DFT results

CaNiGeN in P4/nmm, no. 129
functional: r2SCAN with the coupling to phonons
electronic specific heat coefficient γ calculated with r2SCAN: 2.92 mJ/(mol K²)

Ti2N2F in I4/mmm
functional: r2SCAN with the coupling to phonons
electronic specific heat coefficient γ calculated with r2SCAN: 7.20 mJ/(mol K²)

HfHg in P4/nmm
functional: r2SCAN with the coupling to phonons
electronic specific heat coefficient γ calculated with r2SCAN: 6.30 mJ/(mol K²)

Ti3C2N in Immm
functional: r2SCAN with the coupling to phonons
electronic specific heat coefficient γ calculated with r2SCAN: 4.84 mJ/(mol K²)

TiAsTe in Immm, no. 71
functional: r2SCAN with the coupling to phonons
electronic specific heat coefficient γ calculated with r2SCAN: 0.81 mJ/(mol K²)

Ti2TaSn in Cmcm, no. 63
functional: r2SCAN with the coupling to phonons
electronic specific heat coefficient γ calculated with r2SCAN: 12.44 mJ/(mol K²)

ErCoIn5 in P4/mmm, no. 123
functional: r2SCAN with the coupling to phonons
electronic specific heat coefficient γ calculated with r2SCAN: 6.11 mJ/(mol K²)

Ti3Si2 in P4/mbm, no. 127
functional: r2SCAN with the coupling to phonons
electronic specific heat coefficient γ calculated with r2SCAN: 11.20 mJ/(mol K²)